First-principles data

reaction Ti(CH3NCH2)* → Ti* + CH3NCH2* on Si-terminated C54-TiSi2(111) / rev-vdW-DF2 (remark: the saddle has no imaginary mode on a rigid slab; an earlier saddle may be higher) / Ti-N distance in the transition state (breaking bond) 2.70 Å / net Bader charge on the adsorbate in the transition state -0.34 e / zero-point correction to the forward barrier -0.01 eV